{"formula": "4H-SiC", "case": "carbon-site sulfur adjacent to a hydrogen interstitial, 4H polytype, charge +1, Cs symmetry, atom: the defect's H, with 3 Si as neighbours", "xc": "r2SCAN", "on-site force constant (stiffest axis, with all other atoms held) [eV/Å²]": 17.1, "on-site force constant (middle axis, with all other atoms held) [eV/Å²]": 7.29, "on-site force constant (softest axis, with all other atoms held) [eV/Å²]": 6.16, "harmonic zero-point energy with H less that with D [meV]": 87}